Formula, Symmetry, Functional, Result
MoFeRh2, "I4/mmm, tetragonal", r2SCAN meta-GGA, average atomic basin volume of molybdenum from Bader analysis 13.3 Å3; average atomic basin volume of iron from Bader analysis 10.7 Å3; average atomic basin volume of rhodium from Bader analysis 15.6 Å3
Ti5Nb5P6, Amm2, r2SCAN meta-GGA, "ε″ (interband, 0.5 eV) 83; ε″ (interband, 0.75 eV) 57; ε″ (interband, 1 eV) 50; ε″ (interband, 1.25 eV) 41; ε″ (interband, 1.5 eV) 32; ε″ (interband, 2 eV) 25"
Na4ScU3N8, "R-3m, rhombohedral", r2SCAN meta-GGA, principal EFG component Vzz at the Sc site 4.19 ×10²¹ V/m²; η of the EFG at Sc 0.22; unsigned quadrupole coupling constant (QCC) of Sc 22.3 MHz; max. NQR freq. (Sc) 4.76 MHz
ordered Ta0.2Nb0.8Ir, "P4/mmm, tetragonal", r2SCAN meta-GGA, Ta–Ir nearest-neighbor distance 2.78 Å; Nb–Ir nearest-neighbor distance 2.80 Å
AgCrGeSe3, Cmcm, r2SCAN meta-GGA, B0 48 GPa
Sc6Cu5Ga, "Cmmm, orthorhombic", r2SCAN meta-GGA, scandium 3d density of states at the Fermi energy per eV per scandium atom 0.76; copper 3d density of states at the Fermi energy per eV per copper atom 0.11; gallium 4s density of states at the Fermi energy per eV per gallium atom 0.020; gallium 4p density of states at the Fermi energy per eV per gallium atom 0.44
NbRuTe, "R-3m, rhombohedral", r²SCAN+rVV10, "resistivity × MFP, worst axis 140 ×10⁻¹⁶ Ω m²"
V2Pd4Pt3, C2/m, r2SCAN meta-GGA, "resistivity × MFP, worst axis 28.1 ×10⁻¹⁶ Ω m²"
AuTi2S4, "Fd-3m, cubic", r2SCAN meta-GGA, Au–S nearest-neighbor distance 2.41 Å; Ti–S nearest-neighbor distance 2.46 Å
YCoRh2B, P4/mmm, r2SCAN meta-GGA, volume per atom 13.9 A^3/atom
Na2PuBr2Cl4, "C2/m, monoclinic", r²SCAN+U, band center ε_3p − E_VBM of occupied Cl states -2.08 eV
La3As2Te, "P-3m1, trigonal", r²SCAN+rVV10, modulus of rigidity 39.1 GPa; Young's modulus 98.3 GPa; Poisson ratio (ν) 0.26; ρ 6.24 g/cm3; bulk modulus of elasticity 67.6 GPa; universal anisotropy index A^U 1.3
K2VO2(PO4), "P21/c, monoclinic", r2SCAN meta-GGA, C46 -2.9 GPa
Hf4SnSb7, "Pm, monoclinic", r2SCAN meta-GGA, formation energy from the elements -0.45 eV per atom
C10H11CrNO2, P21/m, r²SCAN+rVV10, formation energy from the elements -0.14 eV per atom
Sr4NiSn8, "Pmm2, orthorhombic", r2SCAN meta-GGA, "resistivity × MFP, worst axis 142 ×10⁻¹⁶ Ω m²"